First-principles data

At the DFT (r2SCAN) level, Al-site Ru at the [1-10] symmetric tilt Σ3 (111) grain boundary in CsCl-type RhAl (most compressed Al substitutional site, solute coverage 1/0.61 nm⁻²) (remark: not checked against measurements) shows a segregation energy from a substitutional site in bulk RhAl (negative if bound) of -0.12 eV.